Calculated properties

When a sheet of TaSnSSe₃ (Pm, No. 6) (layer count 4) is calculated with LDA (remark: doubtful), the workfunction is 5.49 eV.

When the rhodium silicide Rh₂Si (Pnma, No. 62) is calculated with PBEsol, the mean atomic volume is 12.9 Å³/atom.

When HPN₂ (P2₁2₁2₁, No. 19) is calculated with PET-OMat-S (machine-learned potential), the mean atomic volume is 10.0 Å³/atom.

When the (100) face of magnesium silver titanium selenide MgAg₂TiSe₄ (I4̄, No. 82) (8.9 Å thick) is calculated with HISS, the calculated VBM–CBM gap is 2.28 eV.

We ran rVV10 on a sheet of Hf2Ti2Se7Te (Pm) (1 layer) and found that its density of states within about 0.2 eV of the Fermi energy is 0.311 states/eV per atom.

When the (100) face of calcium zinc silicide CaZn₂Si₂ (I4/mmm, No. 139) (4.2 Å thick) is calculated with HSE06, the workfunction is 3.51 eV.

When Ge substituting for P (site 3 of 3) in Ga8P7As (Fmm2) (1 in 14) is calculated with r2SCAN+SOC (remark: doubtful), the ΔE_sub is 1.66 eV.

We ran r2SCAN on the (110) surface of Hf3Mn2Ag (P4/mmm) (4.4 Å film) and found that its total magnetic moment per atom is 0.61 μ_B/atom.

We ran HISS on ordered Cd₀.₈Hg₀.₂S₀.₈Se₀.₂ (Cm, No. 8) and found that its calculated minimum vertical band gap is 1.873 eV.

When Pd₆SiSb₂ (P6̄2m, No. 189) is calculated with r2SCAN, the formation energy per atom is -0.53 eV per atom.

When the (110) face of intermetallic WIr₅Al₄ (P4/mmm, No. 123) (6.2 Å thick) is calculated with r2SCAN, the workfunction is 4.99 eV.

When the strontium niobium oxide Sr₄Nb₃O₁₀ (I4/mmm, No. 139) is calculated with r2SCAN, the density of states within about 0.4 eV of the Fermi energy is 0.253 states/eV per atom.

When the Pb(Al) defect in aluminum carbide Al₂C (P3̄m1, No. 164) (1/18 substitution) is calculated with PBEsol, the density of states within about 0.4 eV of the Fermi energy is 0.151 states/eV per atom.

We ran PBEsol+DMFT on platinum-site vanadium in CaF2-type platinum dialuminide (1/8 substitution) and found that its largest paramagnetic-state d-shell local moment at long times is 3.107 μB and its max. d-shell μ_inst is 3.364 μB.

When the Ga(Si) defect in SiWO₅ (C2/c, No. 15) (1/4 substitution) is calculated with SCAN+rVV10, the total magnetic moment per cell is 1 μB and the maximum site-projected spin moment is 0.089 μB.

We ran r2SCAN on a (100) film of hafnium niobium silicide HfNb₂Si₂ (thickness: approx. 10 Å, indexing: ordered cell) and found that its workfunction is 4.15 eV.

When a sheet of PoHgSe2 (C2/m) (2 layers) is calculated with HSEsol, the electron affinity is 4.04 eV.

We ran HSE06 on ordered Sc₄SnSe₁.₅S₁.₅ (C2/m, No. 12) and found that its calculated VBM–CBM gap is 0.00 eV.

We ran r2SCAN on Ac₄Cd₄AsP₃O₄ (I4mm, No. 107) and found that its density is 7.662 g/cm3, its mean nearest-neighbour (NN) spacing is 2.594 Å, its a-axis length is 6.053 Å, its lattice constant c is 18.81 Å, its average distance from P to its 4 nearest neighbors is 2.701 Å and its average distance from As to its 4 nearest neighbors is 2.764 Å.

When the Cu(Ni) defect in marcasite-type nickel diselenide (Pnnm, No. 58) (1/8 substitution) is calculated with SevenNet-l3i5 (machine-learned potential), the ΔE_sub is 0.64 eV.

When the (112̄0) face of potassium zinc antimonide KZnSb (P6̄m2, No. 187) (11.2 Å thick) is calculated with optPBE-vdW, the ionization potential is 3.81 eV.

When the Nb(Ti) defect (next to 1 S and 5 Se) in a sheet of ordered Hf₀.₆Ti₀.₄S₀.₈Se₁.₂ (1/4 substitution) is calculated with r2SCAN, the a-axis length is 3.639 Å, the b lattice parameter is 15.86 Å, the geometric thickness (center to center of the outermost atoms) is 3.219 Å, the average nearest-neighbor distance at the 6-coordinate dopant site is 2.590 Å and the relative change in area per atom is -0.358 %.

When the Zr(In) defect in tetragonal silver indium sulfide (1/8 substitution) is calculated with EV93, the total magnetic moment per cell is 0.910 μB and the maximum site-projected spin moment is 0.480 μB.

When Pt2Al (Pnma) is calculated with HSE12, the density of states within about 0.4 eV of the Fermi energy is 0.258 states/eV per atom.